{"formula": "RuPt₂", "sg": "#139", "xc": "DFT-r2SCAN", "resistivity–mean free path product in the basal plane [10⁻¹⁶ Ω m²]": 4.179, "c-axis resistivity scaling figure of merit (ρ0λ) [10⁻¹⁶ Ω m²]": 6.411}
{"formula": "TaS₂H", "sg": "#160", "xc": "MACE-MPA-0+D3(BJ) (machine-learned potential)", "remark": "without LO-TO splitting", "highest phonon wavenumber at q = 0 (without LO–TO splitting) [1/cm]": 1460}
{"formula": "HfNb₂MoO₆", "sg": "#146", "xc": "DFT-PBEsol", "remark": "doubtful: two programs disagree under PBEsol", "near-Fermi-level density of states (DOS, window half-width ≈ 0.2 eV) [states/eV per atom]": 0.282, "maximum atom-resolved spin moment [Bohr magnetons]": 0.739}
{"formula": "Ta4Zr2C3", "sg": "P3m1", "xc": "DFT-r2SCAN", "near-Fermi-level density of states (DOS, window half-width ≈ 0.2 eV) [states/eV per atom]": 0.700}
{"formula": "YZn₂Si₂", "sg": "#12", "case": "cell parameters taken from YAl₂Si₂", "xc": "HSE03", "near-Fermi-level density of states (DOS, window half-width ≈ 0.2 eV) [states/eV per atom]": 0.255}
{"formula": "ordered SnSb₁.₅As₁.₅", "sg": "#42", "xc": "DFT-HSE06", "mean atomic volume [A^3/atom]": 26}
{"formula": "HfIrRhNi", "sg": "#47", "xc": "SevenNet-l3i5 (machine-learned potential)", "mean atomic volume [A^3/atom]": 15}
{"formula": "Ta4Nb", "sg": "P-1", "xc": "DFT-PBEsol", "near-Fermi-level density of states (DOS, window half-width ≈ 0.4 eV) [states/eV per atom]": 1.347}
{"formula": "TiMnSb", "sg": "#129", "xc": "MS0", "E_form [eV/atom]": -0.3}
{"formula": "ordered CdSe₀.₇₅Te₀.₂₅", "sg": "#25", "xc": "PBE0-1/3", "calculated bandgap energy [eV]": 2.5}
{"formula": "Au₃Ag₂In", "sg": "#187", "xc": "PET-OMAD-S (machine-learned potential)", "bulk modulus [GPa]": 117}
{"formula": "CsRbCaCl₄", "sg": "#107", "xc": "DFT-PBEsol", "single-crystal elastic constant C13 [GPa]": 9.60, "single-crystal elastic constant C33 [GPa]": 38.56, "single-crystal elastic constant C44 [GPa]": 3.07, "Poisson's ratio (Hill)": 0.334, "longitudinal wave velocity of the polycrystalline aggregate [km s⁻¹]": 3.237, "polycrystalline transverse sound velocity [km s⁻¹]": 1.616}
{"formula": "Mg₄ZnS₄Te", "sg": "#44", "xc": "PET-MAD-S 1.6 (machine-learned potential)", "E_form [eV/atom]": -1.4}
{"formula": "LiLu₂AuO₂Te₂", "sg": "#115", "xc": "DFT (LDA)", "E_form [eV/atom]": -2.1}
{"formula": "VW₃CN₃", "sg": "#156", "xc": "DFT (LDA)", "E_form [eV/atom]": -0.7}
{"formula": "BeHg₂ZnTe₄", "sg": "#160", "case": "(101̄0) plane strained biaxially by +2.4%", "xc": "MACE-MPA-0 (machine-learned potential)", "strain energy Es [meV/atom]": 7.622, "⟨σ∥⟩ (tension positive) [GPa]": 1.588}
{"formula": "InGeBi", "sg": "#8", "xc": "BEEF-vdW", "mean atomic volume [A^3/atom]": 28}
{"formula": "Ba₂SeH₂", "sg": "#69", "xc": "DFT-HSE06", "calculated bandgap energy [eV]": 3.0}
{"formula": "GaBP₂", "sg": "#8", "xc": "PBEsol+D3", "electron effective mass m* [m₀]": 0.31}
{"formula": "Co₂NiGa₃", "sg": "#123", "xc": "DFT-r2SCAN", "calculated bandgap energy [eV]": 0.0}
{"formula": "ZrMoGe₂Sb₂", "sg": "#99", "xc": "DFT-PBEsol", "E_form [eV/atom]": -0.4}
{"formula": "RhAu", "sg": "I41/amd", "xc": "DFT-PBEsol", "mean atomic volume [A^3/atom]": 15}
{"formula": "HfZrTiTe5S", "sg": "P1", "xc": "rVV10", "near-Fermi-level density of states (DOS, window half-width ≈ 0.4 eV) [states/eV per atom]": 0.460, "maximum zone-centre vibrational frequency of the computational cell [1/cm]": 274.5, "mixing enthalpy with respect to R3 HfZrTiS₆ and R3 HfZrTiTe₆ [meV/atom]": 7.364}
{"formula": "CsZnI₃", "sg": "#36", "xc": "DFT-PBEsol", "lowest zone-centre optic mode frequency (negative when imaginary) [1/cm]": 15.64, "direction-averaged optical dielectric constant": 3.864, "mean long-wavelength refractive index": 1.966}